{"compound": "amorphous In-Zn oxide (In:Zn = 5:1)", "system": "In atom (bonded to 5 O; 2.85 Å from the defect) at interstitial H (charge +1; as a hydroxyl; nearest metals Zn at 2.4 Å, In at 2.7 Å, In at 2.8 Å, In at 3.0 Å and In at 3.5 Å)", "method": "HSE06 on r²SCAN geometries", "remark": "such values missed their lab check, which had only other elements; a learned potential made the glass; the sign means little, as η is near 1", "QCC C_Q for In-115 [MHz]": -228}
{"compound": "amorphous In-Ga-Zn-O (In:Ga:Zn = 3:2:1)", "system": "In atom (bonded to 5 O; 3.94 Å from the defect) at an O vacancy (charge +2; the missing O was bonded to 1 In and 2 Ga; nearest metals Ga at 1.7 Å, In at 2.3 Å, Ga at 2.9 Å, Ga at 3.0 Å and In at 3.5 Å)", "method": "LAK on r²SCAN geometries", "remark": "such values missed their lab check, which had only other elements; a learned potential made the glass", "QCC C_Q for In-115 [MHz]": -176}
{"compound": "amorphous indium-gallium oxide (2:1 In:Ga)", "system": "In atom (bonded to 5 O; to 6 O without the defect; 3.40 Å from the defect) at an O vacancy with one H 2.6 Å away (charge -1; as H on metal; the missing O was bonded to 2 In and 1 Ga; the metals nearest to the vacant site are In at 1.4 Å, In at 1.9 Å, Ga at 2.2 Å, In at 3.4 Å and In at 3.4 Å)", "method": "HSE06 on r²SCAN geometries", "remark": "such values missed their lab check, which had only other elements; a learned potential made the glass; metals trap two of the electrons, and in HSE06 such forms are almost never as stable as charge +1", "QCC C_Q for In-115 [MHz]": -273}
{"compound": "amorphous indium-zinc oxide (2:1 In:Zn)", "system": "In atom (bonded to 5 O at 2.09 to 2.24 Å), no defects, quench #3", "method": "LAK on r²SCAN geometries", "remark": "such values missed their lab check, which had only other elements; a learned potential made the glass", "QCC C_Q for In-115 [MHz]": 196}
{"compound": "amorphous InGaZnO₄ generated with a cooling rate of 3 K/ps", "system": "In atom (bonded to 6 O at 2.09 to 2.47 Å), no defects, quench #6", "method": "LAK on r²SCAN geometries", "remark": "such values missed their lab check, which had only other elements; a learned potential made the glass", "QCC C_Q for In-115 [MHz]": -149}
{"compound": "amorphous In-Ga-Zn-O (In:Ga:Zn = 3:1:1)", "system": "In atom (bonded to 5 O; 3.59 Å from the defect) at interstitial H (charge -1; as H on metal; nearest metals In at 1.9 Å, In at 1.9 Å, Ga at 3.2 Å, Ga at 3.3 Å and Ga at 3.3 Å)", "method": "DFT (r2SCAN)", "remark": "such values missed their lab check, which had only other elements; a learned potential made the glass; usually not the lowest form at this charge; the sign means little, as η is near 1", "QCC C_Q for In-115 [MHz]": -267, "EFG asymmetry parameter η": 0.99}
{"compound": "amorphous In-Ga-Zn-O (In:Ga:Zn = 2:1:3)", "system": "In atom (bonded to 6 O; to 5 O without the defect; 3.64 Å from the defect) at interstitial H (charge -1; as a hydroxyl; nearest metals Zn at 2.5 Å, Ga at 2.7 Å, Zn at 2.7 Å, In at 2.9 Å and In at 2.9 Å)", "method": "LAK on r²SCAN geometries", "remark": "such values missed their lab check, which had only other elements; a learned potential made the glass; it may ionize in a larger cell; metals trap two of the electrons, and in HSE06 such forms are almost never as stable as charge +1; includes a lasting rearrangement of the glass", "QCC C_Q for In-115 [MHz]": -169}